Computed values

Calculations on the (010) LAO surface (space group C2/c) (9.8 Å thick) with TM (remark: doubtful: it includes the strain energy of another functional's geometry) yield a surface formation energy of 1.19 J m-2. Calculations on the (110) Zn₂AgZr surface (space group Fm-3m) (11.3 Å thick) with LDA (VWN) (remark: doubtful: it includes the strain energy of another functional's geometry) yield a surface formation energy of 1.68 J m-2. With mBEEF, we obtain for the (110) SnTiS₃Se surface (space group Imm2) (15.1 Å thick) (remark: doubtful: it includes the strain energy of another functional's geometry) a surface formation energy of 0.25 J m-2. With DFT (PBEsol), we obtain for the (11-20) NiFe₃Mn surface (space group R3m) (4.8 Å thick) (remark: doubtful) a surface formation energy of 2.98 J m-2.